DFT results

trigonal Al6OsReU4 (P-3m1) by DFT (PBEsol) (remark: doubtful: the cell and its end members may not have kept one structure) -> energy of mixing from U2OsAl3 and U2ReAl3 in the P63/mmc structure 1.081 meV/atom